We ran r2SCAN meta-GGA on osmium diffusion via vacancies in trigonal tungsten carbide W₂C (P-31m) (on W's site, paired with a vacancy of W) (remark: this method missed its lab check) and found that its activation energy of diffusion at a fixed vacancy concentration is 2.48 eV.
When the reaction Si2H6* → SiH3SiH2* + H* on Si-terminated Mo3Si(110) precovered with 8.9 Cl per nm² (1.35 nm² cell) is calculated with optB88-vdW//rev-vdW-DF2 (remark: not checked against measurements; an adsorbed state may be short-lived; the layer rearranges into a higher form than its reference, and a lower one may exist), the reaction energy at infinite separation of the adsorbed species is 0.79 eV.
When substitutional iron on the gallium site complexed with substitutional fluorine on the oxygen site in β-Ga₂O₃ (charge 0, spin 2, on the O site with 3 Ga at a mean 1.91 Å and the Ga site with 6 O at a mean 2.00 Å, about C1 symmetry, nucleus: Ga with 4 O at 1.81 to 1.86 Å, 3.37 Å from the atom with the most spin) is calculated with PBEsol on HSE06 geometries, the ⁶⁹Ga quadrupole coupling constant is 16.9 MHz and the net spin within the atom's Voronoi cell is 0.007 electrons.
We ran r2SCAN meta-GGA on a Zn atom (with a share of the trapped electrons; neighbours O at 1.86, 1.92 and 1.93 Å; nearest metal Zn at 2.81 Å; 3.41 Å from the defect) at an O vacancy (charge 0; the missing O was bonded to 4 Zn; nearest metals Zn at 1.6 Å, Zn at 1.7 Å, Zn at 1.8 Å, Zn at 2.0 Å and Zn at 3.4 Å) in a-In-Zn-O (cation ratio In:Zn = 1:5) (remark: not checked against measurements; a learned potential made the glass; with the core hole its sign may differ) and found that its initial-state Zn 1s core-level binding energy shift relative to the Zn average in the defect-free film is 0.76 eV and its initial-state Zn 1s core-level shift (CLS) from the same atom's binding energy in the pristine structure is 0.47 eV.
When Be-Hf codoped zincblende AlN with 8.33% and 8.33% of the cations replaced, respectively (stress-free, one quasi-random Al40Be4Hf4N48 cell) is calculated with r²SCAN+rVV10 (remark: not checked against measurements), the a is 4.387 Å.
We ran r²SCAN with half a core hole on an O atom (neighbours Ga at 1.89 Å (which has 4 O), Ga at 1.91 Å (5 O), Ga at 1.98 Å (5 O), Zn at 2.12 Å (4 O); 3.74 Å from the defect) at an O vacancy (charge +2; the missing O was bonded to 2 Ga and 1 Zn; nearest metals Zn at 2.2 Å, Ga at 2.9 Å, Ga at 3.4 Å, Ga at 3.4 Å and Zn at 3.4 Å) in a-Ga-Zn-O (cation ratio Ga:Zn = 2:1) (1 eV broadening, energy scale calibrated to ZnO's measured peak) (remark: not checked against measurements; a learned potential made the glass; includes a lasting rearrangement of the glass) and found that its maximum cross-section σ_max of the 1st of 2 O K-edge absorption peaks is 1.39 Mb and its cross section at the 2nd of 2 maxima in the O K-edge NEXAFS is 0.85 Mb.
When the band of the O-H stretch of weakly hydrogen-bonded OH bonded to two Hf (one mode per cell) at the reacting site before the step O-H* + (O)2HfCl2* → (O)3HfCl* + HCl (earlier: HfCl4 binds at O-H and loses Cl as HCl, then the grafted group loses Cl as HCl to another O-H; one surface proton had also moved) on hydroxylated (001) face of monoclinic-phase HfO₂ with bridge-bonded OH at an areal density of 7.6 nm⁻² (1.1 nm² cell) is calculated with rev-vdW-DF2, the mean bond distance of the stretching bonds is 0.973 Å.
When I adatom on Ir(111) precovered with 7.8 CO per nm² (1.03 nm² cell) is calculated with RPBE//rev-vdW-DF2 (remark: the same calculation in rev-vdW-DF2 missed its lab check on clean surfaces; the layer rearranges into a higher form than its reference, and a lower one may exist), the adsorbate binding energy (negative = attractive) is -1.62 eV and the change in adsorption energy relative to the clean surface (positive = weaker binding) is 0.75 eV.
When P42/nmc tetragonal Hf₀.₅Zr₀.₅O₂:(Gd,F), Gd on 12.5% of cation sites, F on 6.25% of anion sites (stress-free, one quasi-random Hf14Zr14Gd4O60F4 cell) is calculated with r²SCAN+rVV10 (remark: not checked against measurements), the minimum pseudocubic lattice parameter is 5.119 Å, the median of the three pseudocubic lattice parameters is 5.134 Å and the longest pseudocubic axis is 5.204 Å.
When the recoil ejection of F from the surface of initially bare Al(110), then modified (added F: 1.1 per nm²) (kick along the outward normal to the F atom, which has 1 F-Al bond to the surface and is outermost, 0.90 nm² cell at 0 K, one trajectory after a recoil of 6.581 eV) is calculated with r²SCAN molecular dynamics (remark: the fragment may still share charge with the slab where its flight was stopped), the normal kinetic energy of the F atom at 6.87 fs is 5.15 eV, the normal kinetic energy of the F atom at 14.92 fs is 3.58 eV, the normal kinetic energy of the F atom at 22.86 fs is 2.64 eV, the normal kinetic energy of the F atom at 34.17 fs is 1.75 eV, the normal kinetic energy of the F atom at 47.46 fs is 1.47 eV and the normal kinetic energy of the F atom at 59.46 fs is 1.27 eV.
We ran HSE06 hybrid DFT on substitutional boron on the sulfur site in cubic Zn₄SeS₃ (P-43m) (an ordered alloy) (remark: the host's gap may be too narrow) and found that its E(0/-) - E_VBM is 1.35 eV, its E_CBM - E(0/-) is 1.69 eV, its E(-/2-) - E_VBM is 2.50 eV and its E_CBM - E(-/2-) is 0.54 eV.
When substitutional ruthenium on the gallium site in 3C-GaP (charge -1, spin 1, about C3v symmetry, nucleus: Ga with 4 P at 2.37 to 2.38 Å, 3.73 Å from the atom with the most spin, mean of 3 alike) is calculated with r²SCAN on HSE06 geometries (remark: the ground state is unsure), the net spin within the atom's Voronoi cell is 0.001 electrons.
We ran r²SCAN molecular dynamics on one impact of a neutral 25 eV Ar atom on Mo(110)-(2×1)-O, 0.5 ML O in threefold hollow sites (incident along the normal, aimed at a point 0.1 Å from the middle of the widest gap between the top atoms, on a line that passes 1.57 Å from Mo 0.1 Å below the top and 1.60 Å from Mo 0.1 Å below the top, slab at 0 K, depths below the host's highest atom, negative above it) (remark: one trajectory, not a mean) and found that its increase in potential energy at t = 35.7 fs is 16.14 eV, its increase in potential energy at t = 68 fs is 14.61 eV, its increase in potential energy at t = 119 fs is 17.31 eV, its increase in potential energy at t = 137 fs is 16.77 eV, its increase in potential energy at t = 155 fs is 14.79 eV and its increase in potential energy at t = 191 fs is 9.06 eV.
We ran PBE0-D3(BJ)//ωB97X-D3(BJ) on the gas-phase dissociative ionization e⁻ + BPhCl2 → BPhCl + Cl⁺ + 2 e⁻ (remark: not checked against measurements) and found that its thermodynamic threshold energy at 0 K is 18.14 eV.
We ran HSE06 ΔSCF on r²SCAN+rVV10 geometries on a Br atom (bonded to H, and to Ga of the surface) of intact adsorbed HBr on bare, unpassivated (10-10) GaN (coverage 1.01 per nm²) (remark: its lab check passed, but had no case like this; at best metastable, as a reacted form is lower) and found that its Br 3d5/2 BE (vs. E_vac of the adsorbate-free surface, one-point calibration to experiment) is 76.65 eV.
We ran r²SCAN+rVV10 on Ge adatom on a freestanding h-BN monolayer (remark: the conduction band edge is a weakly bound state; such values missed their lab check) and found that its E_CBM - E(2+/+) is 7.02 eV, its E_CBM - E(+/0) is 4.54 eV and its E_CBM - E(0/-) is 0.81 eV.
We ran HSE06-D3(BJ)//r²SCAN+rVV10 on the etch step CH3F(g) → CH3 (on 1 Ni) + F (on 1 Ni) (CH3F breaking its C-F bond) on unpassivated NiO(100) surface (1.38 nm² cell) (remark: not checked against measurements; no Hubbard U) and found that its adsorption energy before reaction (negative if bound) is -0.35 eV and its energy of reaction, separated reactants to product is 2.04 eV.
In the lab, CdTe (F-43m) shows a defect level below the conduction band of 13.83 meV (for Ga, donor, Cd site, photoluminescence). We ran HSE06 + a hydrogenic model with r²SCAN's band mass on substitutional gallium on the cadmium site in zinc-blende CdTe (remark: spin-orbit coupling matters here, and is left out; this method missed its lab check) and found that its E(+/0) - E_VBM is 1.56 eV and its E_CBM - E(+/0) is 0.01 eV.
When the aqueous cleavage of the Si-C bond of Si(OH)F2-CH2SiH3 (a cluster model of SiC or SiCO) by OH⁻ with N(CH3)4⁺ (3 further explicit waters, etchant at 1 mol/L, its parts already together, associative path) is calculated with ωB97M-V/SMD//B3LYP-D4 (remark: this method missed its lab check), the ΔE_elec of the reactant complex vs. separated reactants is -104.5 kJ mol⁻¹, the ΔE_el(separated reactants → TS1, Si–O formation + 2 H transfers) is -40.8 kJ mol⁻¹, the relative electronic energy of the adduct intermediate (separated reactants set to zero) is -118.9 kJ mol⁻¹, the electronic energy of TS2 (Si-C bond cleavage and H transfer) relative to the separated reactants is 21.7 kJ mol⁻¹ and the ΔE_elec of the product complex vs. separated reactants is -207.1 kJ mol⁻¹.
We ran HSE06 ΔSCF on r²SCAN+rVV10 geometries on an N atom (bonded to 2 C and Si, and to Si of the surface) of intact adsorbed SiMe2(NMe2)2 on α-cristobalite SiO₂(101) surface with 4.9 F atoms per nm² (coverage 0.61 per nm²) (remark: not checked against measurements) and found that its N 1s BE shift referenced to N attached to 2 C and one Si in BDMADMS vapor is 2.08 eV.
We ran r²SCAN+rVV10 on a shorted capacitor of polar (Pca21) Hf0.5Zr0.5O2 (001) between RuAl(110) electrodes (8 cation planes thick, ordered alloy, CsCl-type RuAl strained to fit the film, abrupt single-domain model, polarization counted from cubic fluorite, with 1 O removed for each outermost cation at its top interface) (remark: not checked against measurements) and found that its ΔΦ_Bn (mean of top and bottom interfaces, up minus down polarization) is -0.76 eV, its energy difference between polarization states (up minus down) is 0.46 J/m2 and its bias V_TE on the top electrode for degenerate ±P states (linear approximation) is -0.47 V.
We ran collision-limit rate theory on ωB97M-V//ωB97X-D3(BJ) on RhCl(CO)₂ + PH₃ → Rh(PH₂)(CO)₂ + HCl (gas-phase protonolysis) (remark: this method missed its lab check on rates; no saddle was found, and the real rate may be far lower; the pair may be trapped as a complex) and found that its log10 of an upper limit on the reaction probability per collision at 100 °C in the high-pressure limit is -6.6, its log10 of an upper limit on the reaction probability per collision at 200 °C in the high-pressure limit is -5.2, its log10 of an upper limit on the reaction probability per collision at 300 °C in the high-pressure limit is -4.3 and its log10 of an upper limit on the reaction probability per collision at 400 °C in the high-pressure limit is -3.7.
We ran rev-vdW-DF2 on the reaction RhCl3* → RhCl2* + Cl* on Rh(111) precovered with 9.9 CO per nm² (1.01 nm² cell) (remark: this method missed its lab check on clean surfaces' barriers) and found that its E_a from the adsorbed reactant is 0.56 eV and its transition-state energy relative to the gas-phase reactant is -1.38 eV.
When an O atom (bonded to 3 Ga; 3.72 Å from the defect) at an O vacancy holding one H (charge +1; as H on metal; the missing O was bonded to 3 Ga and 1 Zn; nearest metals Ga at 1.7 Å, Ga at 2.1 Å, Ga at 2.3 Å, Zn at 2.8 Å and Ga at 3.5 Å) in a-Ga-Zn-O (cation ratio Ga:Zn = 5:1) is calculated with HSE06 on r²SCAN geometries (remark: such values missed their lab check; a learned potential made the glass; the sign means little, as η is near 1), the C_Q (e²qQ/h) of ¹⁷O is 4.69 MHz.
When hydrogen at an interstitial site complexed with substitutional potassium on the tin site in alpha-SnO (P4/nmm) (charge 0, C1 but nearly Cs symmetry, local vibrational mode: the 3rd highest of 3, a bend or wag of H across its bond to O) is calculated with r2SCAN meta-GGA (remark: the structure may be metastable in r2SCAN), the mode kinetic energy fraction on the defect H is 0.95, the modal KE fraction (O neighbour, 0.98 Å from defect H) is 0.03 and the tilt of the defect H atom's oscillation direction away from the c-axis is 49 °.
We ran r2SCAN meta-GGA on cubic BAs (F-43m) (in shear on (110) along [1-10], other stresses relaxed) and found that its stiffness of the softest long-wavelength acoustic mode at a shear strain of 35% is 11.1 GPa.
When the aqueous reaction H2O2 + In(OH)2(OInF2(H2O))(H2O) → InF2(OOH)(H2O) + In(OH)3(H2O) (undissociated molecules at 1 mol/L in pure water, no explicit solvent) is calculated with ωB97M-V/SMD//B3LYP-D4 (remark: checked against only a few measurements), the reaction free energy at 25 °C is 53.5 kJ mol⁻¹ and the ΔE_rxn (electronic) is 71.7 kJ mol⁻¹.
When the activated complex in the gas-phase protolytic reaction between SiH₂I₂ and (CH₃)₃CNH₂ that yields SiH₂INHC(CH₃)₃ and HI (singlet path) is calculated with ωB97X-D3(BJ), the incipient H–I bond distance is 1.77 Å and the Mayer bond order between the bond-forming H and I atoms is 0.77.
We ran HSE06 hybrid DFT on near-interfacial O_i defect in an a-La₂O₃/a-SiO₂ stack (3.3 Å into the amorphous La2O3 from interface 1, bonded to 3 La + 1 O at charge 0, bonded to 4 La at charge -2) (remark: one site in one model; the defect moves or rebonds away from this site) and found that its total spin magnetization in charge state -2 is 0.00 Bohr magnetons, its d(O–La), shortest bond of the O atom, q = -2 is 2.337 Å and its IAO atomic charge of O for the defect in charge state -2 is -0.79 e.
We ran r²SCAN+rVV10 on a C atom (bonded to H, 2 C and La; one of 15 alike) of intact adsorbed LaCp3 on uncovered (111) face of copper (coverage 1.14 per nm²) (remark: at best metastable, as a reacted form is lower) and found that its d_C-H is 1.08 Å, its minimum bond distance r_min(C–C) is 1.40 Å, its longest C-C bond distance is 1.42 Å, its d_C-La is 2.94 Å and its height along the surface normal, measured from the adsorbate-free slab's topmost heavy atom is 3.3 Å.
We ran r²SCAN+rVV10 on substitutional phosphorus on the antimony site in monoclinic BiSbTe₃ (P2/m) (an ordered alloy) and found that its P–Te nearest-neighbour bond length for charge 0 is 2.64 Å and its P displacement from the ideal lattice site, charge state 0 is 0.08 Å.
We ran r2SCAN meta-GGA on substitutional cobalt on the silicon site in orthorhombic nickel silicide Ni₂Si (Pnma) (rich limits set by the pure elements or spontaneous vacancies, ignoring other compounds) (remark: not checked against measurements) and found that its heat of solution of bulk cobalt at the Ni-rich limit is 0.12 eV and its heat of solution of bulk cobalt at the Si-rich limit is 1.70 eV.